Computed values

crystal & space group & case & experiment & functional & remark & result \\
\hline
CsInBiH (11-20) surface & P3m1, #156 & 7.1-Å-thick slab & - & HSE06 hybrid DFT & - & surface energy per unit area 0.29 J/m^2 \\
CdCN₂ & R-3m, #166 & molybdenum dopant on a cadmium site, 1 out of 8 & - & vdW-DF-C09 & doubtful: it includes the strain energy of another functional's geometry & substitution energy 1.39 eV \\
Zn2PBr & I-42d & neutral H interstitial, 32-atom cell & - & r2SCAN meta-GGA & - & largest displacement magnitude among host-lattice atoms 0.840 Å \\
Zn₇S₃Se₄ & R3m, #160 & bismuth dopant on a selenium site (site 2 of 4), 1 out of 12 & - & HSE06 hybrid DFT & - & calculated energy separation between the highest filled and lowest empty states 0.000 eV \\
6R-TaSe₂ & - & bromine dopant on a selenium site (site 1 of 4), 1 out of 16 & - & HSE06+D3(BJ) & doubtful: the cells may differ in a second way, such as a distortion that only some of them made, so their differences needn't come from the stated change & DOS within ~0.4 eV of EF 0.426 states/eV per atom \\
UAs₂ (010) surface & Pnma, #62 & 3.8-Å-thick slab & - & DFT (PBEsol) & - & surface energy per unit area 1.03 J/m^2 \\
Cd4S3Te & R3m & (11-20) surface, 6.3 Å film & - & BLYP+D3 & - & electron affinity 3.48 eV \\
graphite (C) & P63/mmc & Al substituting for C (site 1 of 2), 1 in 48 & - & HSE06 hybrid DFT & doubtful: it includes the strain energy of another functional's geometry & substitution energy 7.57 eV \\
B4PAsSb2 & I-42m & neutral Sb-on-As antisite, 32-atom cell, from the pure elements & - & DFT (PBEsol) & - & formation energy E_f 0.64 eV \\
Mn₂AgSnSe₄ & I-42m, #121 & neutral vacancy on the tin sublattice, supercell size: 32 atoms & - & DFT (PBEsol) & - & avg. 1NN radial relaxation around the defect (+ outward, − inward) -0.384 Å; largest displacement magnitude among host-lattice atoms 1.628 Å \\
Au2Zn2In & I4/mmm & (100) surface, 9.2 Å film & - & HSE06 hybrid DFT & - & workfunction 4.16 eV \\
SiO₂ & C2/m, #12 & hydrogen dopant on an oxygen site (site 4 of 8), 1 out of 24 & undoped SiO2 (amorphous): band gap = 8.9 eV (approximate) & HISS & - & calculated largest energy gap near the Fermi level 4.854 eV; calculated energy separation between the highest filled and lowest empty states 2.968 eV; net spin magnetization integrated over the cell 1 μB; maximum spin magnetic moment on a single atom 0.100 μB \\
BaMnP₂Se₈ (11-20) surface & P-3, #147 & 9.1-Å-thick slab & - & HSE06 hybrid DFT & - & magnetic moment 0.25 μB/atom \\
ZrTaIr2 & P4/mmm & - & - & vdW-DF2 & - & DOS within ~0.4 eV of EF 0.760 states/eV per atom \\
Zr2PtPdAl2 & P-6m2 & Ag substituting for Pd, 1 in 6 & - & DFT (PBEsol) & - & DOS within ~0.4 eV of EF 0.605 states/eV per atom \\
CdSn₃Se₄ (10-10) surface & R-3m, #166 & 4.8-Å-thick slab & - & DFT-LDA & - & calculated direct band gap 0.563 eV \\